When an O atom (bonded to 1 In, 1 Ga and 1 Zn; 3.11 Å from the defect) at interstitial H (charge +1; as a hydroxyl; nearest metals Zn at 2.4 Å, In at 2.6 Å, In at 2.7 Å, Zn at 2.9 Å and Zn at 3.0 Å) in a-InGaZnO4 obtained at a quenching rate of 3 K ps⁻¹ is calculated with HSE06 on r²SCAN geometries (remark: such values missed their lab check; a learned potential made the glass), the electric quadrupole coupling constant C_Q of the O-17 nucleus is 4.32 MHz.